Simulation summary

* tetragonal spinel CoV2O4, start: HSE06: spin-polarised G0W0@HSE06 energy of the lowest unoccupied d state relative to the CBM (G0W0 on HSE06) 0.00 eV
* HgNiTi2O6 [No. 148], start: HSE06: spin-polarised G0W0@HSE06 energy of the lowest unoccupied d state relative to the CBM (G0W0 on HSE06) 0.26 eV
* Cu2BeO4 [Fd-3m], start: HSE06: spin-polarised G0W0@HSE06 energy of the lowest unoccupied d state relative to the CBM (G0W0 on HSE06) 0.00 eV
* B8 MnO, start: HSE06: spin-polarised G0W0@HSE06 energy of the lowest unoccupied d state relative to the CBM (G0W0 on HSE06) 1.61 eV
* Ag2CrCO2F6 [No. 2], start: HSE06: spin-polarised G0W0@HSE06 energy of the lowest unoccupied d state relative to the CBM (G0W0 on HSE06) 0.00 eV
* monoclinic BiMnO3 [No. 15], start: HSE06: spin-polarised G0W0@HSE06 energy of the lowest unoccupied d state relative to the CBM (G0W0 on HSE06) 0.00 eV